First-principles data

Q: What does GFN1-xTB (tight binding) give for B₄NP₂As (Pmm2)?
A: The cell volume per atom is 11 Å^3/atom.

Q: What does PET-OMat-S (machine-learned potential) give for SrMg₃SnN₄ (Cm)?
A: The cell volume per atom is 15 Å^3/atom.